Task: estimate the HSE06 result for Zn$_4$SeS$_3$ (P-43m) (temperature: 300).
Answer: κ$_L$ along c at 300 K (HSE06, phonon BTE) 20.21 W/(m K)